{"compound": "gas-phase dissociation Ti(OMe)3(SMe)⁺ → Ti(OMe)3⁺ + SMe", "method": "ωB97M-V//ωB97X-D3(BJ)", "remark": "not checked against measurements", "dissociation energy (T = 0 K) [eV]": 1.70}
{"compound": "the gas-phase dissociation MoCl4(NH2)⁻ → MoCl3(NH2) + Cl⁻", "method": "ωB97M-V//ωB97X-D3(BJ)", "remark": "not checked against measurements", "dissociation energy (T = 0 K) [eV]": 2.68}
{"compound": "the gas-phase dissociation GeCl3(OSiH3)⁺ → GeCl2(OSiH3)⁺ + Cl", "method": "ωB97M-V//ωB97X-D3(BJ)", "remark": "not checked against measurements; the ion is at best metastable", "dissociation energy (T = 0 K) [eV]": 1.46}
{"compound": "gas-phase dissociation In(CH2SiMe3)Cl2⁻ → InCl2 + CH2SiMe3⁻", "method": "ωB97M-V//ωB97X-D3(BJ)", "remark": "not checked against measurements", "dissociation energy (T = 0 K) [eV]": 3.65}
{"compound": "the gas-phase dissociation BMe2(AsH3)⁻ (rearranged) → BMe(AsH3) + CH3⁻", "method": "ωB97M-V//ωB97X-D3(BJ)", "remark": "not checked against measurements; a ground state's spin is unsure", "dissociation energy (T = 0 K) [eV]": 7.01}
{"compound": "OH⁻ loss from Os(OH)2⁻ to form Os(OH) in the gas phase", "method": "ωB97M-V//ωB97X-D3(BJ)", "remark": "not checked against measurements; includes a large, rough spin-orbit shift", "dissociation energy (T = 0 K) [eV]": 4.10}
{"compound": "gas-phase dissociation Co(acac)⁻ → Co + acac⁻", "system": "acac: acetylacetonato", "method": "ωB97M-V//ωB97X-D3(BJ)", "remark": "not checked against measurements", "dissociation energy (T = 0 K) [eV]": 1.53}
{"compound": "I atom loss from gas-phase CBrI2⁻ to give CBrI⁻", "method": "ωB97M-V//ωB97X-D3(BJ)", "remark": "not checked against measurements", "dissociation energy (T = 0 K) [eV]": 2.05}